First-principles data

Pb3O4 in Pbam, orthorhombic | r2SCAN+rVV10 | net spin moment: 0.00 μB/atom
CsSrBr3 in P4/mbm | HSE06 | calculated direct band gap: 5.60 eV | ρ: 3.66 g/cm³ | energy relative to the most stable decomposition products: -7 meV per atom